With DFT (r2SCAN), we obtain for Al₂Au₂Li in P3̄m1, #164 a mass per unit volume of 8.92 g cm⁻³, a formation energy with respect to competing phases of -16 meV/atom and a DOS at EF of 0.21 per eV per atom.
With DFT (r2SCAN), we obtain for Ti3S4 in P63/m a mass per unit volume of 3.40 g cm⁻³, a formation energy with respect to competing phases of -20 meV/atom, an atomisation energy per atom of 5.36 eV/atom and a DOS at EF of 0.27 per eV per atom. Experiment gives Ti3S4 (R-3m) a density of 3.82 g/cm³ (X-ray density, X-ray powder diffraction).
Calculations on KZn2InTe4 in Ama2 with DFT (r2SCAN) yield a mass per unit volume of 4.84 g cm⁻³ and an atomisation energy per atom of 2.58 eV/atom.
With DFT (r2SCAN), we obtain for Al₂CaNiPt₂ in Cmmm, #65 a mass per unit volume of 9.06 g cm⁻³, a formation energy with respect to competing phases of 36 meV/atom, an atomisation energy per atom of 5.16 eV/atom and a DOS at EF of 0.26 per eV per atom.
Calculations on BaMgNa₂P in P4/nmm, #129 with r²SCAN+rVV10 yield a mass per unit volume of 2.43 g cm⁻³, a formation energy with respect to competing phases of 58 meV/atom, an atomisation energy per atom of 2.52 eV/atom and a DOS at EF of 0.47 per eV per atom.
Calculations on H₂Mg₂Pd in I4/mmm, #139 with DFT (r2SCAN) yield a mass per unit volume of 4.43 g cm⁻³, an atomisation energy per atom of 2.71 eV/atom and a DOS at EF of 0.145 per eV per atom.
With DFT (r2SCAN), we obtain for In₅Mg₄ in I4/mmm, #139 a mass per unit volume of 5.30 g cm⁻³, a formation energy with respect to competing phases of 35 meV/atom, an atomisation energy per atom of 2.18 eV/atom and a DOS at EF of 0.38 per eV per atom.
Calculations on Br₂CaINa in Cmcm, #63 with r²SCAN+rVV10 yield a mass per unit volume of 3.71 g cm⁻³ and an atomisation energy per atom of 3.49 eV/atom.
Calculations on manganese bismuth telluride (Bi₂MnTe₄) in R3̄m, #166 with r²SCAN+rVV10 yield a mass per unit volume of 7.30 g cm⁻³, a formation energy with respect to competing phases of 9 meV/atom and an atomisation energy per atom of 2.99 eV/atom.
With DFT (r2SCAN), we obtain for LuO₆PaRa₂ in Fm3̄m, #225 a mass per unit volume of 9.33 g cm⁻³, a formation energy with respect to competing phases of -94 meV/atom and an atomisation energy per atom of 6.65 eV/atom.
Calculations on CdF₆Na₂Zn in R3, #146 with DFT (r2SCAN) yield a mass per unit volume of 4.25 g cm⁻³, a formation energy with respect to competing phases of 22 meV/atom and an atomisation energy per atom of 3.70 eV/atom.
Calculations on Hf2CH2 in P-3m1 with DFT (r2SCAN) yield a mass per unit volume of 12.12 g cm⁻³, a formation energy with respect to competing phases of -137 meV/atom, an atomisation energy per atom of 5.89 eV/atom and a DOS at EF of 0.11 per eV per atom.
With r²SCAN+rVV10, we obtain for HISi₂ in P3m1, #156 a mass per unit volume of 3.28 g cm⁻³, a formation energy with respect to competing phases of 95 meV/atom and an atomisation energy per atom of 3.40 eV/atom.
Calculations on Y2Zn3P4 in P21/m with DFT (r2SCAN) yield a mass per unit volume of 4.59 g cm⁻³, a formation energy with respect to competing phases of 45 meV/atom, an atomisation energy per atom of 3.87 eV/atom and a DOS at EF of 0.12 per eV per atom.
With r²SCAN+rVV10, we obtain for FO₇Ta₃ in P2/c, #13 a mass per unit volume of 8.48 g cm⁻³, a formation energy with respect to competing phases of -18 meV/atom and an atomisation energy per atom of 7.37 eV/atom.
With r²SCAN+rVV10, we obtain for Cl₂Hg₂Mg in P3̄m1, #164 a mass per unit volume of 6.40 g cm⁻³, a formation energy with respect to competing phases of 65 meV/atom and an atomisation energy per atom of 2.46 eV/atom.